| compound | symmetry | theory | cell volume per atom [Å3/atom] |
|---|---|---|---|
| BaMgPt₂Ag₂ | Cmmm | r2SCAN meta-GGA | 21.4 |
| TlAlI₄ | Pmn2₁ | HSEsol | 43.6 |